- chalcopyrite AgGaSe2 (I-42d): HSE06 with spin-orbit coupling where it matters, averaged at 300 K, over all directions ⟨mh*⟩ (HSE06) 0.58 m_e
- Sc2 Se2 Te1 (Immm, #71): HSE06 with spin-orbit coupling where it matters, averaged at 300 K, over all directions ⟨mh*⟩ (HSE06) 0.28 m_e
- Cd1 Cu2 Ge1 Se1 Te3 (Cm, #8): HSE06 with spin-orbit coupling where it matters, averaged at 300 K, over all directions ⟨mh*⟩ (HSE06) 0.42 m_e
- Al1 As8 In7 (F-43m, #216): HSE06 with spin-orbit coupling where it matters, averaged at 300 K, over all directions ⟨mh*⟩ (HSE06) 0.49 m_e
- pyrite-type RuS2 (Pa-3): HSE06 with spin-orbit coupling where it matters, averaged at 300 K, over all directions ⟨mh*⟩ (HSE06) 2.34 m_e
- RuSbS (P21/c): HSE06 with spin-orbit coupling where it matters, averaged at 300 K, over all directions ⟨mh*⟩ (HSE06) 0.67 m_e
- Ag2 Al2 Se1 Te3 (C2, #5): HSE06 with spin-orbit coupling where it matters, averaged at 300 K, over all directions ⟨mh*⟩ (HSE06) 0.53 m_e
- S2 Sr1 (I4/mcm, #140): HSE06 with spin-orbit coupling where it matters, averaged at 300 K, over all directions ⟨mh*⟩ (HSE06) 0.52 m_e